{"compound": "C12H6Br4O4S", "space_group": "#15", "method": "r²SCAN+rVV10", "calculated electronic band gap [eV]": 3.30}
{"compound": "Ba4Cu2Sc2O9", "space_group": "#69", "method": "r²SCAN shifted to the HSE06 gap", "refractive index n along [100] at λ = 589 nm": 1.99, "refractive index n_b at 589 nm": 3.06, "RI at 589 nm (along c)": 2.39}
{"compound": "TmCu4Al8", "space_group": "#139", "method": "DFT (r2SCAN)", "B_0 [GPa]": 115}
{"compound": "FeZr2S4", "space_group": "#8", "method": "DFT (r2SCAN)", "electron effective mass m* [mₑ]": 1.50}
{"compound": "TaRhS4", "space_group": "#31", "method": "r²SCAN+rVV10", "Rh 4d electron count per atom (filled states)": 7.7, "Rh 4d-band center vs. VBM (occupied states) [eV]": -3.08, "Ta 5d electron count per atom (filled states)": 3.6, "S 3p electron count per atom (filled states)": 4.4, "S 3p-band center vs. VBM (occupied states) [eV]": -3.22}
{"compound": "La2CdRhO6", "space_group": "#14", "method": "DFT (r2SCAN)", "valence band effective density of states N_v at 300 K [cm⁻³]": 6.4e+19, "separation of the two highest valence bands in the VBM spin channel [eV]": 0.09, "separation of the valence-band edges of the two spin channels [eV]": 0.24}
{"compound": "Y4CuAl", "space_group": "C2/c", "method": "DFT (r2SCAN)", "PDOS(E_F) of yttrium 4d orbitals per eV per atom of Y": 0.96, "PDOS(E_F) of copper 3d orbitals per eV per atom of Cu": 0.083, "PDOS(E_F) of aluminum 3p orbitals per eV per atom of Al": 0.45}
{"compound": "YRhH6", "space_group": "R-3m", "method": "DFT (r2SCAN)", "energy above the ground-state hull [meV atom⁻¹]": 0.0, "cohesive energy E_c [eV/atom]": 3.40, "ρ [g cm⁻³]": 5.00}
{"compound": "CaCuPdF6", "space_group": "#102", "method": "r²SCAN+U", "nearest-neighbour Cu–F distance [Å]": 1.93, "nearest-neighbour Pd–F distance [Å]": 2.13, "nearest-neighbour Ca–F distance [Å]": 2.20}
{"compound": "Ag2CuGeSe4", "space_group": "I-4", "method": "DFT (r2SCAN)", "average volume of silver atoms by Bader partitioning [Å^3]": 22.8, "average volume of copper atoms by Bader partitioning [Å^3]": 14.9, "average volume of germanium atoms by Bader partitioning [Å^3]": 16.5, "average volume of selenium atoms by Bader partitioning [Å^3]": 28.7}
{"compound": "Sc4PS4", "space_group": "#87", "method": "DFT (r2SCAN)", "interband contribution to ε_2 at 3 eV": 6.2, "interband contribution to ε_2 at 5 eV": 6.5}
{"compound": "Sr5V3O12(O2)", "space_group": "P63/m", "method": "DFT (r2SCAN)", "magnetic moment per atom [μB per atom]": 0.05}